Crystal, Space group, System, Functional, Remark, Result
Ni4PtCo5Fe2, P-1, -, r2SCAN, -, ΔE_f -0.06 eV atom⁻¹
Pd13Pt2Au18, P1, close pair, r2SCAN, -, N(E) within ~0.4 eV of E_F 0.680 states/eV per atom
InBa3Se4Cl, I4/mcm, "neutral Ba monovacancy (14-fold site), 36-atom supercell, elemental reference states", r2SCAN, -, E_f 7.72 eV
GaAlIn6Se6S2, P1, -, rev-vdW-DF2, -, m_e* 0.09 m₀
CdPb2SSe2, I4mm, "(100)-oriented surface, slab thickness = 8.4 Å", HSE06, -, average nearest-neighbor distance ⟨d_NN⟩ 2.718 Å; vertical distance between the film's topmost and bottommost nuclei 7.238 Å; shortest interatomic distance 2.511 Å
MoNb6TaC4, P3m1, -, HSE12s, -, N(E) within ~0.4 eV of E_F 0.296 states/eV per atom
BeMn3Se4, P-43m, -, HSE03, not the ground state, magnetic moment 1.88 μ_B/atom
PdAl2, Fm-3m, -, r2SCAN+D3(BJ), doubtful, N(E) within ~0.4 eV of E_F 0.327 states/eV per atom
Ni15Sn4Sb, P4/mmm, -, PBEsol, -, elastic modulus C44 106.6 GPa; ν (Hill average) 0.296
SnCuAg2Se4, I-42m, "(100)-oriented surface, slab thickness = 11.4 Å", PBEsol, -, workfunction 4.93 eV
Al5Rh4Ti, P4/mmm, -, PBEsol, -, lowest zone-center optical phonon frequency (negative if imaginary) 77.85 cm^-1
Y4ZnSe3, I4/mmm, "S substituting for Se (site 1 of 2), 1 in 12", HISS, -, N(E) within ~0.4 eV of E_F 0.344 states/eV per atom
CdHg7Te8, Cm, "Se substituting for Te (site 3 of 8), 1 in 24", PBEsol, -, substitution energy -0.07 eV
Ga3AuV12, Pmmm, "neutral vanadium monovacancy (site 3 of 5), cell size N_atoms = 32", PBEsol, -, N(E) within ~0.4 eV of E_F 1.306 states/eV per atom
MnLiF4, P2_1/c, "(110)-oriented surface, slab thickness = 8.5 Å", r2SCAN, -, electron affinity (EA) 5.45 eV
Pb8SeSTe6, P-1, -, PBEsol, -, cell volume per atom 31.5 Å^3/atom